Calculated properties

Formula	Symmetry	System	Theory	Remark	Cleavage energy [J/m2]
tungsten molybdenum sulfide (W3MoS8)	Pm	2D sheet, 1-layer	rev-vdW-DF2	-	0.37
titanium(II) chloride (TiCl2)	R3m	2D sheet, 3 monolayers	PET-MAD-S 1.6+D3(BJ) (machine-learned potential)	-	0.34
GaSF	R3m	2D sheet, 3 monolayers	r2SCAN+D3(BJ)	-	0.99
SiSSe	P2_1/c	2D sheet, 2 monolayers	r2SCAN+D3(BJ)	-	0.24
Te2As2Se	R-3m	sheet, 1 layer	r2SCAN+D3(BJ)	-	0.36
WOF3	Cmcm	2D sheet, 2 monolayers	rVV10	-	0.42
AsP	C2/m	2D sheet, 3 monolayers	r2SCAN+D3(BJ)	-	0.24
CoTeI	Pmmn	2D sheet, 1-layer	DFT-LDA	-	0.22
hafnium zirconium vanadium selenide (Hf2ZrV2Se10)	C2/m	2D sheet, 1-layer	rVV10	-	0.43
manganese palladium telluride (MnPdTe2)	R3m	2D sheet, 3 monolayers	r2SCAN+rVV10	-	0.42
calcium tin sulfide (CaSn2S5)	Pmmn	2D sheet, 3 monolayers	r2SCAN+rVV10	-	0.25
yttrium triiodide (YI3)	R-3	2D sheet, 2 monolayers	HSE06+D3	-	0.12
VSCl	C2/m	sheet, 1 layer	DFT-LDA	doubtful	0.31
AsSe2	C2/m	2D sheet, 3 monolayers	r2SCAN+D3(BJ)	-	0.40
hafnium(IV) sulfide (HfS2)	R-3m	2D sheet, 3 monolayers	optB88-vdW	-	0.44
titanium manganese selenide (TiMnSe4)	C2/m	2D sheet, 1-layer	r2SCAN+rVV10	-	0.33
Ag2BrCl3	Pm	sheet, 5 layers	r2SCAN+D4	-	0.24
In3SeF7	P3m1	2D sheet, 1-layer	PET-MAD-S 1.6+D3(BJ) (machine-learned potential)	-	0.10
HfSn2S3Se3	R3	sheet, 2 layers	r2SCAN+D3(BJ)-ATM	-	0.24
scandium indium selenide (ScIn2Se4)	R-3m	2D sheet, 2 monolayers	r2SCAN+D3(BJ)	-	0.29
hafnium titanium sulfide (Hf3Ti2S10)	C2/m	2D sheet, 2 monolayers	rVV10	-	0.42
TiSbSe4	C2/m	2D sheet, 2 monolayers	DFT-LDA	doubtful	0.25
magnesium bismuth fluoride (MgBi2F12)	P-1	2D sheet, 1-layer	PET-MAD-S 1.6+D3(BJ) (machine-learned potential)	-	0.32
La2GeI2	P-3m1	sheet, 3 layers	rVV10	-	0.27
Pt2S3Se	P2_1/m	2D sheet, 2 monolayers	r2SCAN+D3(BJ)	-	0.42
GeSe	R-3m	sheet, 3 layers	DFT-LDA	-	0.60
Mo4S5Se2Te	Pm	2D sheet, 1-layer	r2SCAN+D3(BJ)-ATM+SOC	-	0.31
NiTa2F12	P-1	sheet, 1 layer	rVV10	-	0.27
iron palladium oxide (FePd2O6)	P-31m	2D sheet, 1-layer	r2SCAN+rVV10	doubtful	0.46
zirconium tin sulfide (ZrSnS4)	Cm	2D sheet, 4 monolayers	rVV10	-	0.37
Mo2S3Te	C2/m	2D sheet, 3 monolayers	r2SCAN+D3(BJ)-ATM	-	0.32
zirconium tin platinum selenide (ZrSn2PtSe8)	C2	2D sheet, 2 monolayers	rVV10	-	0.39